DFT (LDA) gives cubic SrVO3 in Pm-3m (-1.5% biaxial strain in the (110) plane, other dimensions held) (remark: doubtful) a magnetic moment per atom of 0.04 μ_B/atom.
PBE+U gives MnNiAs₂O₆ in C2/c a magnetic moment per atom of 0.50 μ_B/atom.
LDA+U predicts that Pb₂FeBiO₆ in Fm-3m (at p = 7.5 GPa) (remark: not the ground state) has a magnetic moment per atom of 0.37 μ_B/atom.
DFT-r2SCAN gives NdPd2Si2 in I4/mmm (+0.8% biaxial strain in the (001) plane) a magnetic moment per atom of 0.66 μ_B/atom.
PBE+U gives Ca2YMn3O8 in P4/mmm a magnetic moment per atom of 0.86 μ_B/atom.
PBEsol+U gives AgCrSSe in R3m (at p = 1.5 GPa) a magnetic moment per atom of 0.75 μ_B/atom.
DFT-PBE gives Ti₃VNi₂ in Fd-3m a magnetic moment per atom of 0.00 μ_B/atom.
DFT-PBEsol predicts that Fe₂CoCu in P2/m has a magnetic moment per atom of 1.67 μ_B/atom.
DFT (LDA) predicts that Tl2VCS in P-6m2 (spins alternating (10-11) planes) (remark: doubtful) has a magnetic moment per atom of 0.00 μ_B/atom.
DFT (LDA) gives ilmenite TiFeO3 in R-3 (+2.4% biaxial strain in the (0001) plane, other dimensions held) a magnetic moment per atom of 0.80 μ_B/atom.
DFT-r2SCAN predicts that PbFeNb2O7 in Cmc21 has a magnetic moment per atom of 0.36 μ_B/atom.
WC predicts that Mn5Co3 in Im-3m (remark: doubtful) has a magnetic moment per atom of 1.67 μ_B/atom.